Calculated properties

At the r2SCAN+rVV10 level, the band of the free N-H stretch of hydrogen-bonded NH2 bonded to Al (one mode per cell) at the reacting site after the step N-H* + HfCl4 → N-HfCl3* + HCl on AlN(10-10) with NH2 and H coadsorbed one per site on all first-layer Al and N atoms respectively (0.9 nm² per periodic cell) (remark: noisy force constants; the product may have lower forms) shows a Cartesian force constant between the bond's two atoms (along the bond) of 42.1 eV/Å².